DFT results

formula	symmetry	theory	volume per atom [Å³ per atom]
Cl₆CsIrRb₂	I4/m	PET-MAD-S 1.6 (machine-learned potential)	32.4